Al2 Ga1 In1 O6 (space group Pm, no. 6), superlattice with 2/2 periodicity by revPBE -> formation enthalpy -2.1 eV per atom